First-principles data

Calculations on Cs2KGaCl6 (space group F-43m, cubic) with PET-OMat-S (machine-learned potential) (remark: doubtful: the cell and its end members may not have kept one structure) yield an energy of mixing ΔE_mix (reference states: Cs3GaCl6 and K3GaCl6, both in space group Fm-3m) of 31.79 meV/atom.